MoF6/bixbyite-Y2O3(111) (clean surface), adsorbed without dissociation, 0.52/nm²; r2SCAN+rVV10 (remark: at best metastable, as a reacted form is lower in r2SCAN+rVV10); net Bader charge of the adsorbate: -0.66 e; vacuum level shift ΔE_vac due to adsorption: 0.75 eV
adsorbed SiClF on the Mo–Si-terminated t-MoSi2(110) surface (t = tetragonal); rev-vdW-DF2; net Bader charge of the adsorbate: -0.50 e; adsorbate-induced work function change, one adsorbate per 1.25 nm²: 0.39 eV
H2 adsorbed on Si-terminated Mo3Si(110) with 8.9 × 10¹⁴ atoms/cm² of predeposited Si, in-plane cell area 1.35 nm²; rev-vdW-DF2; net Bader charge of the adsorbate: -0.01 e; work-function difference between the surface with and without the adsorbate: -0.01 eV; top harmonic vibrational frequency of the adsorbed species: 4257 cm⁻¹
Al(CH3)2Cl_ad on the Al3Sc(111) facet terminated by both Al and Sc and already bearing Cl adatoms at an areal density of 8.6 nm⁻², in-plane cell area 1.16 nm²; rev-vdW-DF2 (remark: an adsorbed state may be short-lived); net Bader charge of the adsorbate: 0.01 e; work-function difference between the surface with and without the adsorbate: 0.06 eV; top harmonic vibrational frequency of the adsorbed species: 3023 cm⁻¹